Calculated properties

When (dimethylamino)trimethylsilane adsorbed on bare Ru(10-10) surface (0.92 nm² cell) is calculated with optB88-vdW//r2SCAN+rVV10 (remark: not checked against measurements; its electronic state is in doubt; r2SCAN+rVV10's magnetism here may be an artefact), the molecular adsorption energy (negative if bound) is -1.63 eV.